Calculated properties

cubic TaIr7 in Fm-3m, no. 225, neutral carbon interstitial (C_i), 32-atom cell by r²SCAN => largest shift of a host atom 0.187 Å
trigonal Ti2Ru3Ga in P-3m1, no. 164, neutral titanium antisite on the ruthenium site (TiRu) (next to 1 Ga, 6 Ru and 7 Ti), 36-atom cell by r²SCAN => largest shift of a host atom 0.125 Å
monoclinic Ta2Nb5 in C2/m, no. 12, neutral tantalum monovacancy (VTa), 28-atom cell by r²SCAN => largest shift of a host atom 0.135 Å
monoclinic Y3RhPd2InSn2 in Cm, no. 8, neutral native palladium interstitial (Pd_i), 27-atom cell by r²SCAN => largest shift of a host atom 0.563 Å
monoclinic ordered PbS0.5Se0.25Te0.25 in C2, no. 5, neutral native lead interstitial (Pb_i), 32-atom cell by r²SCAN => largest shift of a host atom 1.554 Å
trigonal BaTlO6I in P312, no. 149, neutral native thallium interstitial (Tl_i), 27-atom cell by HSE => largest shift of a host atom 1.054 Å
triclinic ordered SnSi2.5Ge0.5C3 in P1, no. 1, neutral native germanium interstitial (Ge_i), 28-atom cell by r²SCAN => largest shift of a host atom 0.960 Å
monoclinic Rb2ThCl2I4 in C2/m, no. 12, neutral oxygen interstitial (O_i), 36-atom cell by HSE => largest shift of a host atom 1.147 Å
hexagonal Ti6NiAl2 in P-62m, no. 189, neutral titanium monovacancy (VTi) (14-fold site), 27-atom cell by r²SCAN => largest shift of a host atom 0.123 Å
Mo2S3Te in P2/m, neutral S interstitial, 24-atom cell by r2SCAN+D3(BJ) (remark: doubtful: the cells may differ in a second way, such as a distortion that only some of them made, so their differences needn't come from the stated change) => largest shift of a host atom 1.584 Å
monoclinic SrAuO2 in C2/m, no. 12, neutral oxygen monovacancy (VO) (5-fold site), 24-atom cell by r²SCAN => largest shift of a host atom 0.377 Å
trigonal Sc6PtTe2 in P31m, no. 157, neutral nitrogen interstitial (N_i), 27-atom cell by r²SCAN => largest shift of a host atom 0.332 Å